First-principles data

Sc2Pd3Sn2 (R3m), (11-20) surface, 6.8 Å film | LDA | calculated band-gap energy 0.0 eV
ordered CaMg$_{0.25}$Zn$_{0.75}$ (No. 139) | WC | calculated band-gap energy 0.0 eV
La2 Lu1 O6 Y1 (No. 146) | SCAN | calculated band-gap energy 4.4 eV
Lu2 O5 Ti1 (No. 63) | HSE03 | calculated band-gap energy 4.6 eV
(100) Ca1 Ni1 O3 surface (No. 140), 10.1 Å thick film | HSE06 | calculated band-gap energy 0.0 eV
InGaSe3 (Cmc21), sheet, 1 layer | HSEsol | calculated band-gap energy 2.1 eV
(100) Cl4 Cs1 H2 Rb1 surface (No. 97), 10.7 Å thick film | PBEsol | calculated band-gap energy 5.4 eV
ordered Ba$_{0.25}$Sr$_{0.75}$Ir (No. 6) | optB88-vdW | calculated band-gap energy 0.0 eV